Within DFT (r2SCAN), a Mn_Si center in orthorhombic Si2CN4 (space group Aea2) is found to have a local magnetic moment on the Mn atom in charge state -1, within its PAW sphere of 3.55 μB and a local magnetic moment on the Mn atom in charge state -2, within its PAW sphere of 4.34 μB.

Within DFT (r2SCAN), a Mn_Al center in monoclinic Al7BN8 (space group Cm) (an ordered alloy, on the 4b site with 4 N neighbours at a mean 1.90 Å) is found to have a local magnetic moment on the Mn atom in charge state +3, within its PAW sphere of 1.19 μB, a local magnetic moment on the Mn atom in charge state +2, within its PAW sphere of 1.88 μB, a local magnetic moment on the Mn atom in charge state +1, within its PAW sphere of 2.75 μB, a local magnetic moment on the Mn atom in charge state 0, within its PAW sphere of 3.57 μB, a local magnetic moment on the Mn atom in charge state -1, within its PAW sphere of 4.23 μB and a local magnetic moment on the Mn atom in charge state -2, within its PAW sphere of 3.93 μB.